{"formula": "Sn₂ZnBeAs₄", "sg": "I4̄", "xc": "GGA-PBEsol", "wavenumber of the lowest-lying optical phonon at the Brillouin zone centre (negative if imaginary) [1/cm]": 67.65}
{"formula": "tetragonal yttrium dicarbide", "case": "C-site P (P(C)), 1 out of 16", "xc": "r²SCAN", "unit-cell parameter a [Å]": 3.699, "c-axis lattice parameter [Å]": 6.298, "average distance from the dopant atom to the nearest neighboring atom [Å]": 1.699, "relative change in volume per atom [%]": 3.126}
{"formula": "La3GaSi", "sg": "P21/m", "case": "(010) surface, 9.7 Å film", "xc": "MS-PBEl", "remark": "doubtful: it includes the strain energy of another functional's geometry", "surface energy σ [J m⁻²]": 0.86}
{"formula": "As₄Se₃O₄", "sg": "Amm2", "xc": "LDA", "remark": "doubtful: it includes the strain energy of another functional's geometry", "formation enthalpy [eV/atom]": -0.58}
{"formula": "La12InSn3", "sg": "P4/mmm", "case": "Ga substituting for Sn (site 1 of 2), 1 in 6", "xc": "GGA-PBEsol", "substitutional energy [eV]": 0.97}
{"formula": "TiNbMo", "sg": "P3m1", "xc": "HSE03+SOC", "N(E) within ~0.2 eV of E_F [states/eV per atom]": 0.910, "mean carrier speed at the Fermi energy [10⁵ m/s]": 3.979}
{"formula": "H₃CdSI₃", "sg": "P1", "case": "2D slab, 4-layer-thick film", "xc": "r²SCAN+rVV10", "remark": "doubtful", "valence band maximum below the vacuum level [eV]": 4.72}
{"formula": "Fe₄EuCaSi₄", "sg": "Cmmm", "xc": "HSE", "calculated E_gap [eV]": 0.00}
{"formula": "HgP₂", "sg": "Cm", "xc": "HISS+SOC", "remark": "doubtful", "conduction-band effective mass [m_e]": 0.11}
{"formula": "ZnCuMg₄(100) surface", "sg": "I422", "case": "t_film = 13.1 Å", "xc": "mBEEF", "N(E) within ~0.2 eV of E_F [states/eV per atom]": 0.400}
{"formula": "Al₂HgSe₂", "sg": "C2/m", "xc": "PET-MAD-S 1.6 (machine-learned potential)", "bulk modulus [GPa]": 18}
{"formula": "NbVS4", "sg": "C2/m", "xc": "rVV10", "net magnetization [μB/atom]": 0.27}
{"formula": "Nb₂TaK₃O₉", "sg": "Pm", "case": "neutral missing Nb atom (V(Nb)) (site 1 of 2), supercell size: 30 atoms", "xc": "HSE", "calculated largest gap near E_F [eV]": 0.752, "calculated E_LUMO − E_HOMO [eV]": 0.000, "net μ_spin per cell [μ_B]": 5, "maximum spin magnetic moment on a single atom [μ_B]": 0.958}
{"formula": "Al₃Ag₅", "sg": "C2/m", "case": "neutral missing Ag atom (V(Ag)) (site 3 of 3), 24-atom host supercell, Ag-rich regime", "xc": "mBEEF", "remark": "doubtful: it includes the strain energy of another functional's geometry", "formation energy [eV]": 0.77}
{"formula": "K4Si2AsP3", "sg": "Cm", "xc": "GGA-PBEsol", "mean atomic volume [Å³ per atom]": 27.1}
{"formula": "Sr₂AsI", "case": "(112̄0) thin film, slab thickness of about 9 Å, indexed in the ordered cell, As atoms nearest the surface replaced with Sb", "xc": "r²SCAN", "electron affinity χ [eV]": 2.49}